Calculated properties

| Formula | Space group | Functional | Incompressibility [GPa] |
|---|---|---|---|
| BaHg2P2 | No. 164 | PBEsol | 62 |